Calculated properties

LaGaTe2 [P2_1/m], (011) face by r2SCAN (remark: about 1.2 eV more on a face of like energy) -> E_vac − E_VBM (semilocal DFT) 4.57 eV, χ (semilocal DFT) 3.26 eV